Task: estimate the r²SCAN+rVV10 result for Ca₂MgSnCl₈ (P2/m, No. 10).
Answer: E_above_hull 39 meV per atom, E_coh 3.91 eV per atom, mass density 2.66 g cm⁻³ and formation energy per atom including spin-orbit coupling -2.224 eV per atom